DFT results

hydroxyl-covered (0001) face of alpha-Al2O3 bearing 15.3 bridged OH groups per square nanometre, surface Al atom (bonded to 5 O; 1.4 Å below the adsorbate-free surface's top heavy atom) beside the adsorbed product of the step OH* + EtSH → SEt* + H2O, θ = 0.73 nm⁻² by r2SCAN on r2SCAN+rVV10 geometries (remark: the product may have lower forms) -> atoms-in-molecules (AIM) charge on Al in the ground state 2.49 e, Bader charge on core-ionised Al, counting the hole's positive charge 2.91 e